First-principles data

We ran DFT-r2SCAN on Mo on Zn's site in wurtzite ZnO (P63mc) (charge +3, 1 unpaired electron) and found that its 5th shortest Mo–O interatomic distance is 2.18 Å and its Mo–O stretching force constant for the 5th nearest O atom is 1.6 eV/Å².